clean Cu2O(111) surface, ordered monolayer of the carboxylic acid C7HF5O2 (R-COOH → RCOO* + H*, R = pentafluorophenyl, H* on a surface anion), 3.23 molecules per square nanometre, with 2 in the computational cell by rev-vdW-DF2 (remark: a non-stoichiometric surface may be more stable; includes a rearrangement of the surface) → mean count of surface attachment bonds 1 per molecule, bond length ⟨r(O_mol–Cu_surf)⟩ 1.85 Å
unmodified iridium (111), ordered monolayer of the phosphonic acid C2H7O3P (R-PO(OH)2 → RPO3H* + ½ H2, R = ethyl), 5.24 molecules per square nanometre, with 1 in the computational cell by rev-vdW-DF2 → mean count of surface attachment bonds 2 per molecule, bond length ⟨r(O_mol–Ir_surf)⟩ 2.16 Å
bare Pt(111), ordered monolayer of the amine C6H7N (R-NH2 → RNH2*, R = phenyl), 5 molecules per nm², 2 per cell by rev-vdW-DF2 (remark: not every molecule is bonded to the surface) → mean count of surface attachment bonds 0.5 per molecule, N(molecule)–Pt(surface) bond length 2.17 Å
H/Si(110) (1 ML, on-top sites), ordered monolayer of the alkene C8H8 (Si-H* + R-CH=CH2 → Si-CH2CH2R*, R = phenyl), 4.79 molecules per square nanometre, with 2 in the computational cell by rev-vdW-DF2 → mean count of surface attachment bonds 1 per molecule, bond length ⟨r(C_mol–Si_surf)⟩ 1.92 Å